DFT results

With HSE06 ΔSCF on r2SCAN+rVV10 geometries, we obtain for a surface Si atom (bonded to 3 Si, and to Ti of the adsorbate; 0.2 Å below the adsorbate-free surface's top heavy atom) beside the adsorbed product of the step Ti(NMe2)4 → Ti(NMe2)3* + NMe2* on bare Si(100) p(2×2) surface with tilted dimers (coverage 0.85 per nm²) (remark: its lab check passed, but had no case like this; the product may have lower forms) a Si 2p3/2 core-level binding energy (CLBE, from the surface's pre-adsorption vacuum level, aligned to one measured peak) of 103.93 eV and a Si 2p3/2 binding energy shift relative to the substrate peak of -0.37 eV.